| Formula | Space group | Case | Functional | Remark | Defect formation energy [eV] |
|---|---|---|---|---|---|
| Hg2SiS4 | I-4 | neutral V_S center, 35-atom cell, from the pure elements | PET-MAD-S 1.6 (machine-learned potential) | - | 1.9 |
| Al5CuTi6 | Cmmm | neutral V_Ti center (next to 6 Al, 2 Cu and 4 Ti), 36-atom cell, from the pure elements | r2SCAN meta-GGA | - | 2.1 |
| ordered GeS0.25Te0.75 | Cm | neutral O_i center, 32-atom cell, from the pure elements | DFT (PBEsol) | - | -0.7 |
| Y6Ge2Se3S | P-1 | neutral Ge vacancy, 36-atom cell, from the pure elements | r2SCAN+SOC | doubtful: it includes the strain energy of another functional's geometry | 3.0 |
| Ni3InSn2 | P6/mmm | neutral In vacancy, 36-atom cell, from the pure elements | BEEF-vdW | - | 2.1 |
| ZrSc4N4 | I4/m | neutral V_Zr center, 36-atom cell, from the pure elements | HSE06 hybrid DFT | doubtful: it includes the strain energy of another functional's geometry | 3.0 |
| CoAsO4 | Pnc2 | neutral O vacancy (next to 1 As and 2 Co), 48-atom cell, from the pure elements | HSE06 hybrid DFT | - | 3.5 |
| ZrHfCS | R3m | neutral V_Hf center, 28-atom cell, from the pure elements | SevenNet-l3i5 (machine-learned potential) | - | 4.3 |
| ZrAg2Rb2Se2Te2 | C2 | neutral V_Se center, 36-atom cell, from the pure elements | HSE06 hybrid DFT | - | 3.5 |
| Hf2NiAl3 | P63/mmc | neutral Al-on-Ni antisite, 36-atom cell, from the pure elements | MACE-MPA-0 (machine-learned potential) | - | 0.5 |
| Sn4CuPd | Fmmm | neutral Pd_Cu center, 24-atom cell, from the pure elements | r2SCAN meta-GGA | - | -1.3 |
| Zn5Ag2Ru | Fmmm | neutral V_Ru center, 32-atom cell, from the pure elements | DFT-LDA | doubtful: it includes the strain energy of another functional's geometry | 1.5 |
| Ni2Pt2GeSi | P4mm | neutral Ge_Ni center, 24-atom cell, from the pure elements | MACE-MPA-0 (machine-learned potential) | - | 2.0 |
| GaIn7As7Sb | Cm | neutral In_As center (site 5 of 5), 32-atom cell, from the pure elements | SevenNet-l3i5 (machine-learned potential) | - | 1.4 |
| Hf3AuN | Pm-3m | neutral Au vacancy, 40-atom cell, from the pure elements | HSE06 hybrid DFT | doubtful: it includes the strain energy of another functional's geometry | 4.5 |
| Al2In3P4Sb | Cm | neutral In_Al center (next to 3 P and 1 Sb), 30-atom cell, from the pure elements | WC | doubtful: it includes the strain energy of another functional's geometry | 0.3 |
| Ta2TiZrSi8 | Amm2 | neutral Ti_Si center (next to 4 Si, 2 Ta and 2 Ti), 36-atom cell, from the pure elements | HSE06 hybrid DFT | doubtful: it includes the strain energy of another functional's geometry | 0.3 |
| InSeS | P21/c | neutral Se vacancy, 24-atom cell, from the pure elements | DFT (PBEsol) | - | 0.9 |
| Hf2MnPd9 | P4/mmm | neutral Pd vacancy (site 2 of 4), 24-atom cell, from the pure elements | DFT (PBEsol) | - | 2.2 |
| Nb2W2S3Se5 | Pm | neutral W vacancy (next to 2 S and 4 Se), 24-atom cell, from the pure elements | MACE-MPA-0 (machine-learned potential) | doubtful: it includes the strain energy of another functional's geometry | 3.5 |
| Zn3Cd4S5Te2 | R3m | neutral Te_Cd center (site 2 of 4), 42-atom cell, from the pure elements | AM05 | doubtful: it includes the strain energy of another functional's geometry | 2.7 |
| GaIn2N3 | R3 | neutral V_In center (site 1 of 2), 24-atom cell, from the pure elements | DFT (PBEsol) | - | 6.0 |
| SnGa3Cu4Sr2 | P-4m2 | neutral V_Cu center (site 1 of 3), 30-atom cell, from the pure elements | DFT (PBEsol) | - | 0.6 |
| Hg2K2AsSb | P3m1 | neutral As_Sb center, 24-atom cell, from the pure elements | HSE06 hybrid DFT | doubtful: it includes the strain energy of another functional's geometry | -0.2 |
| MnLi2F5 | C2/c | neutral V_F center (next to 2 Li and 1 Mn), 32-atom cell, from the pure elements | r2SCAN+rVV10 | - | 4.3 |
| Al5CoHf | P4/mmm | neutral Hf_Al center (12-fold site), 28-atom cell, from the pure elements | r2SCAN meta-GGA | - | 0.9 |
| ordered Ba0.5Ca0.5Au5 | Pmmm | neutral V_Au center (site 2 of 5), 24-atom cell, from the pure elements | PET-OMAD-S (machine-learned potential) | - | 0.9 |
| ditantalum silicide | Pnma | neutral V_Si center, 24-atom cell, Si-rich | OFR2 | doubtful: it includes the strain energy of another functional's geometry | 3.5 |
| W6Ta5Hf | C2/m | neutral V_W center (14-fold site), 24-atom cell, from the pure elements | r2SCAN meta-GGA | - | 2.9 |
| Ir4TiSc3 | P4/mmm | neutral V_Ti center, 32-atom cell, from the pure elements | PET-OMat-S (machine-learned potential) | - | 3.2 |
| GaMg3 | P-6m2 | neutral Mg_i center, 48-atom cell, Mg-rich | DFT (PBEsol) | - | 0.3 |
| InNi8Sc3 | R3m | neutral Ni_Sc center (next to 12 Ni and 4 Sc), 36-atom cell, from the pure elements | HSE06 hybrid DFT | doubtful: it includes the strain energy of another functional's geometry | 1.1 |